free-standing (110) slab of monoclinic (P21/c) ZrO2 with 8 cation layers, with 4 H2O taken up on each face per 39 Å² cell by one-shot HSE06 on r²SCAN+rVV10 orbitals and geometries (remark: not checked against measurements; some molecules are loosely bound and turn easily; sensitive to the arrangement of H; the k-mesh can miss a band edge) => bulk-referenced electron affinity (average of the two surfaces) 2.22 eV